DFT results

Formula	Symmetry	Functional	Heat of formation [eV atom⁻¹]	measured
Pb2ZrO6	Pbcn, #60	HSE06	-1.67	-
PbO	P4/nmm	r2SCAN	-1.25	formation enthalpy = -217.3 kJ/mol (litharge, 298 K)
SrPb3Mn4S4Br8	Pm, #6	r2SCAN+U+rVV10	-1.24	-
Ni2SnAs	P-6m2, #187	r2SCAN	-0.24	-
B2 CsH	-	r2SCAN	-0.25	CsH (cubic, Fm-3m): formation enthalpy = -0.259 eV/atom
Sc4AlN4	I4/m, #87	r2SCAN	-1.74	-
V2Al2C	R-3m, #166	r2SCAN	-0.46	-
CaCu4As2	R-3m, #166	r2SCAN	-0.41	-
KNi2In9	P6/mmm, #191	r2SCAN	-0.20	-
Zn3AlPS3	Amm2, #38	r2SCAN	-0.92	-
Sc3HfIr8Al4	Pm-3m, #221	r2SCAN	-1.07	-
Ba2LaAuO4(O2)	Pmc21, #26	r2SCAN	-2.21	-
sulvanite Cu3VS4	-	r2SCANh	-0.75	-
Sc6ZrTe9	P-31m, #162	r2SCAN	-1.32	-
Rb2PdGe2Cl12	C2/m, #12	r2SCAN+rVV10	-1.32	-
type-II clathrate Si	-	r2SCAN	0.08	-
stannite-type Ag2ZnSnS4	-	r2SCAN+rVV10	-0.47	-
Sc15Ti16N32	P-4m2, #115	r2SCAN	-2.00	-
PbP2N4	Ama2, #40	r2SCAN	-0.41	-
Sr2Bi2O5	Pnma, #62	HSE06	-1.95	-
YTaNb2O6	C2221	r2SCAN	-2.99	-
MgTaV2O6	P1, #1	r2SCAN+U	-2.82	-
Y2AsN3	Cm, #8	r2SCAN	-1.10	-
KAl3SnP4	P3m1, #156	r2SCAN+rVV10	-0.62	-
Cs2RbBaBiZrTe3	P21/c	r2SCAN	-1.19	-
Hf2ZrO	Cc, #9	r2SCAN	-1.48	-
Ba2CaBi2	I-42d, #122	r2SCAN+rVV10	-1.09	-
MgZn2-type CaCd2	-	r2SCAN	-0.37	-
Hg3ZnAu8O16	P-4m2	r2SCAN+rVV10	-0.25	-
Hf7Sn3O20	P2/c, #13	HSE06	-3.03	-
KBiTiVO6	Pma2, #28	r2SCAN	-2.47	-
(NF3)2·HF	C2	r2SCAN+rVV10	-0.76	-